{"formula": "BaNpMoO6", "sg": "C2", "xc": "r²SCAN+U", "computed band gap [eV]": 1.17}
{"formula": "CrNi5Pd2", "sg": "I4/mmm", "xc": "r2SCAN", "total magnetic moment per atom [Bohr magnetons per atom]": 0.68}
{"formula": "NH4Ti(C2O4)2·2H2O", "sg": "P6_422", "xc": "r²SCAN+U+rVV10", "total magnetic moment per atom [Bohr magnetons per atom]": 0.00}
{"formula": "ordered SrNi2Sb0.5As1.5", "sg": "P-4m2", "xc": "r2SCAN", "shear modulus of elasticity [GPa]": 42.1, "Young's modulus (Y) [GPa]": 110, "lateral contraction ratio ν": 0.31, "crystal density [g cm⁻³]": 6.96, "bulk modulus of elasticity [GPa]": 96.2, "AU": 0.07}
{"formula": "(NH4)2TiF6", "sg": "P-3m1", "xc": "r²SCAN+rVV10", "per-atom electron population of the occupied N(2p) states": 4.2, "VBM-referenced center of mass of the occupied N 2p partial DOS [eV]": -5.18, "per-atom electron population of the occupied H(1s) states": 0.4, "VBM-referenced center of mass of the occupied H 1s partial DOS [eV]": -5.20, "per-atom electron population of the occupied Ti(3d) states": 1.7, "VBM-referenced center of mass of the occupied Ti 3d partial DOS [eV]": -2.29}
{"formula": "MoNi6Rh", "sg": "Fmmm", "xc": "r2SCAN", "Vzz at the Mo nucleus [×10²¹ V/m²]": -2.73, "molybdenum electric field gradient (EFG) asymmetry parameter": 0.75, "size of the Mo NMR quadrupolar coupling CQ [MHz]": 1.45, "highest Mo NQR frequency [MHz]": 0.400, "Vzz at the Rh nucleus [×10²¹ V/m²]": 7.92, "rhodium electric field gradient (EFG) asymmetry parameter": 0.36}
{"formula": "La3GaGe", "sg": "Pmmn", "xc": "r2SCAN", "mean imaginary dielectric constant ε₂ due to interband transitions at wavelengths of 800 to 2500 nm": 35}
{"formula": "LaMnCoP2", "sg": "I-4m2", "xc": "r2SCAN", "total magnetic moment per atom [Bohr magnetons per atom]": 0.00}
{"formula": "PbReO4Cl", "sg": "Pmn2_1", "xc": "r2SCAN", "electron effective mass mn* (density of states) [m₀]": 13, "CB effective density of states at 300 K [cm^-3]": 1.2e+21, "energy separation to the next conduction band [eV]": 0.00, "hole effective mass [m₀]": 3.3, "density of states effective mass of holes [m₀]": 4.0, "hole effective density of states (Nv) at 300 K [cm^-3]": 2e+20}
{"formula": "BaCaLa2Rh", "sg": "P4/mmm", "xc": "r2SCAN", "real part ε1 of the complex permittivity for 633 nm light": -1.5, "imaginary part of the dielectric function at 633 nm": 15}
{"formula": "Ni2Au2In", "sg": "Imma", "xc": "r2SCAN", "mean atomic volume [Å³/atom]": 15.7}
{"formula": "Sc2ZnGe2", "sg": "P4/mbm", "xc": "r2SCAN", "450 nm reflectance [%]": 52, "550 nm reflectance [%]": 48, "633 nm reflectance [%]": 47, "650 nm reflectance [%]": 47}
{"formula": "Ra2CoF6", "sg": "I4/mmm", "xc": "r²SCAN+U", "average Bader volume per Ra atom [Å3]": 26.3, "average Bader volume per Co atom [Å3]": 9.0, "average Bader volume per F atom [Å3]": 13.8}
{"formula": "CaMgAu5", "sg": "I-4m2", "xc": "r2SCAN", "interband part of Im ε(ω) at a photon energy of 0.5 eV": 65, "interband part of Im ε(ω) at a photon energy of 0.75 eV": 47, "interband part of Im ε(ω) at a photon energy of 1 eV": 37, "interband part of Im ε(ω) at a photon energy of 1.25 eV": 36, "interband part of Im ε(ω) at a photon energy of 1.5 eV": 24, "interband part of Im ε(ω) at a photon energy of 2 eV": 16}
{"formula": "Hf2Pd9Ag", "sg": "P4/mmm", "xc": "r2SCAN", "per-atom electron population of the occupied Hf(5d) states": 2.7, "centroid of the occupied Hf 5d PDOS (EF = 0) [eV]": -3.18, "per-atom electron population of the occupied Pd(4d) states": 9.3, "centroid of the occupied Pd 4d PDOS (EF = 0) [eV]": -2.78, "per-atom electron population of the occupied Ag(4d) states": 9.8, "centroid of the occupied Ag 4d PDOS (EF = 0) [eV]": -4.15}
{"formula": "YZr2NiCu2Al3", "sg": "Amm2", "xc": "r2SCAN", "average Bader charge of Y [e]": 1.59, "average Bader charge of Zr [e]": 1.42, "average Bader charge of Ni [e]": -2.78, "average Bader charge of Cu [e]": -1.96, "average Bader charge of Al [e]": 0.76}
{"formula": "CaHf8S16", "sg": "P-3m1", "xc": "r²SCAN+rVV10", "Vzz at the Ca nucleus [×10²¹ V/m²]": -2.30, "calcium electric field gradient (EFG) asymmetry parameter": 0.00, "size of the Ca NMR quadrupolar coupling CQ [MHz]": 2.27, "highest Ca NQR frequency [MHz]": 0.486}
{"formula": "Cs2NaBrF6", "sg": "I4/mmm", "xc": "r²SCAN with spin–orbit coupling", "spin splitting of the valence band [meV]": 0.00, "linear spin-splitting coefficient for holes [eV Å]": 0.00, "conduction-band spin splitting [meV]": 0.00, "linear spin-splitting coefficient of the conduction band [eV Å]": 0.00}
{"formula": "La2Ni15Cu2", "sg": "R-3m", "xc": "r2SCAN", "ΔHf [eV per atom]": -0.12}
{"formula": "Sc2Au3Al5", "sg": "Cmc2_1", "xc": "r2SCAN", "DOS at EF with SOC [per eV per atom]": 0.28}
{"formula": "Y2Ir12Si7", "sg": "P-3", "xc": "r2SCAN", "DOS at EF with SOC [per eV per atom]": 0.24, "atomisation energy per atom including spin-orbit effects [eV per atom]": 6.47}
{"formula": "C8H11N3O6S", "sg": "P-1", "xc": "r²SCAN+rVV10", "ΔHf [eV per atom]": -0.55}
{"formula": "Au3Sn2Bi", "sg": "P2_1/m", "xc": "r2SCAN", "minimum Au–Sn interatomic distance [angstrom]": 2.81, "minimum Au–Bi interatomic distance [angstrom]": 2.93}
{"formula": "ZnMnP2O7", "sg": "P-1", "xc": "r²SCAN+U", "TN [K]": 3.9, "mean-field transition temperature TMF [K]": 7.1, "asymptotic Curie temperature [K]": -9.3, "width of the magnon spectrum [meV]": 0.79, "maximum magnon velocity [km s⁻¹]": 0.47, "smallest spin wave velocity [km s⁻¹]": 0.11}